| Crystal | Symmetry | System | Functional | Result |
|---|---|---|---|---|
| AuCu3-type YSn₃ | - | - | HSE06 | density of states N(E) averaged over approximately EF ± 0.2 eV 0.415 states/eV per atom; ⟨vF⟩ 7.979 10⁵ m/s |
| Ge₄Si₇C | P3m1 | - | HSE06 | calculated VBM–CBM gap 0.00 eV |
| Hf₂RuGe₂ | P4/mbm | - | PET-OMat-S (machine-learned potential) | cell volume per atom 17.3 Å³ per atom |
| ordered W₀.₅Mo₀.₅O₃ | P3m1 | - | HSE06 | calculated smallest direct gap 3.069 eV |
| Pd₄InSn₂Sb | I4/mmm | - | PET-OMat-S (machine-learned potential) | E_f -0.25 eV per atom |
| FeIr₃ | Pm3̄m | - | r2SCAN | density of states N(E) averaged over approximately EF ± 0.4 eV 0.903 states/eV per atom; maximum local spin moment 3.092 μ_B |
| SrIn₂SnO₆ | R3̄ | +0.5% isotropic strain within the (0001) plane | r2SCAN | me* 0.34 m_0 |
| Pb₄SbBr₅ | C2/m | at the lattice parameters of Ba₄SbBr₅ | HSE06 | mean nearest-neighbour distance 2.992 angstrom; average nearest-neighbor distance at the 6-coordinate Pb site 3.313 angstrom |